First-principles data

DFT-PBEsol predicts that Ir2P (Fm-3m) has a calculated band gap E$_g$ of 0.00 eV.